At the perturbation theory (r²SCAN) level, ZnBaCl4 [Pnna] shows an ε∞ used in AMSET of 2.9. At the perturbation theory (r²SCAN) level, wurtzite-stannite SnZnCu2S4 shows an ε∞ used in AMSET of 8.8.